GaAlP2 [P-4m2], +1.5% biaxial strain in the (001) plane; MACE-MPA-0 (machine-learned potential) (remark: without LO-TO splitting); highest-frequency Γ mode without LO–TO splitting 426 cm⁻¹
tetragonal ordered Sc0.75In0.25N [P4/mmm], -2% uniaxial strain along [100]; GGA-PBEsol (remark: without LO-TO splitting); highest-frequency Γ mode without LO–TO splitting 604 cm⁻¹
trigonal ordered Cd0.5Zn0.5O [P3m1], +1.2% biaxial strain in the (0001) plane; PET-OMAD-S (machine-learned potential) (remark: without LO-TO splitting); highest-frequency Γ mode without LO–TO splitting 518 cm⁻¹
trigonal Mg2AsCl [P3m1], -1.2% biaxial strain in the (0001) plane; PBE+D3(BJ) (remark: without LO-TO splitting); highest-frequency Γ mode without LO–TO splitting 353 cm⁻¹
antiperovskite Sc3AlC [Pm-3m]; PET-OMat-S (machine-learned potential) (remark: without LO-TO splitting); highest-frequency Γ mode without LO–TO splitting 443 cm⁻¹
MoSi2-type AlAu2 [I4/mmm]; GGA-PBEsol (remark: without LO-TO splitting); highest-frequency Γ mode without LO–TO splitting 202 cm⁻¹
trigonal ordered Ga0.625Al0.375Se [P3m1], +1% biaxial strain in the (0001) plane; PBE+D3(BJ) (remark: without LO-TO splitting); highest-frequency Γ mode without LO–TO splitting 408 cm⁻¹
tetragonal ordered CdS0.5Se0.5 [P4/mmm]; PBEsol+SOC (remark: without LO-TO splitting); highest-frequency Γ mode without LO–TO splitting 201 cm⁻¹